First-principles data

| Crystal | Space group | Case | Functional | Density of states within about 0.2 eV of the Fermi level [states/eV per atom] |
|---|---|---|---|---|
| Cd₂SnZnO₄ | #10 | P = 16 GPa | HSE06 | 0.017 |